Calculated properties

CoNi3O4 (Cmmm), +3% uniaxial strain along [001], other dimensions held by AM05 => average DOS within approximately ±0.2 eV of the Fermi level 1.464 states/eV per atom, spin polarization P close to the Fermi level -55.43 %, maximum atom-resolved spin moment 2.531 μB
chalcopyrite MgSiAs2 by GLLB-SC => directionally averaged hole effective mass (harmonic mean) 0.289 m₀
GaAl2ScO6 (R3, rhombohedral), sheared by +1.12% between the [1-100] and [0001] axes by r²SCAN => average electron effective mass 0.49 m₀
AlInO3 (R-3) by SevenNet-0 (machine-learned potential) (remark: without LO-TO splitting) => highest optical phonon frequency at Γ 642 cm⁻¹
CdCl2-type MgCl2, pressurized to 4 GPa by MACE-MPA-0+D3(BJ) (machine-learned potential) (remark: without LO-TO splitting) => highest optical phonon frequency at Γ 338 cm⁻¹
TaTiGeSi3 (C2, monoclinic), pressurized to 3 GPa by GGA-PBEsol => mean atomic volume 14.2 Å^3/atom
Ca2Cd2O3S (P4/mmm) by GGA-PBEsol => ρ_calc 5.145 g/cm^3, nearest-neighbor distance averaged over all atoms 2.305 angstrom, lattice parameter a 3.627 angstrom, c 9.448 angstrom, mean Ca-site bond distance (CN = 6) 2.497 angstrom
Au2ClBr (I41md, tetragonal) by GGA-PBE => theoretical lowest direct bandgap 1.985 eV